DFT results

Calculations on an O-vacancy complex with 2 N in place of 2 neighboring O, near the interface between amorphous HfO2 and the amorphous InGaZn4O7 beneath it (0.2 Å into the amorphous HfO2 from interface 1) with r2SCAN meta-GGA (remark: one site in one model; the defect moves or rebonds away from this site; a lower structure may be missing; involves a charge at which two N have bonded as N2 or its anion; its depth differs with its charge; not checked against measurements) yield a passivation energy relative to N2 and O2 molecular reservoirs (negative = exothermic), EF at midgap of amorphous InGaZn4O7 of 3.97 eV.
With HISS, we obtain for an O vacancy with 2 N in place of 2 O beside it near the interface of orthorhombic HfO2(100) on amorphous SiO2 (0.7 Å into the orthorhombic HfO2 from interface 1) (remark: one site in one model; a lower state of another sort isn't counted; involves a charge at which two N have bonded as N2 or its anion; the defect moves or rebonds away from this site; includes a wider rearrangement of the stack; not checked against measurements) a passivation reaction energy (negative if exothermic) exchanging atoms with N2 molecules and O2 molecules (Fermi level at mid-gap of orthorhombic HfO2) of 6.60 eV.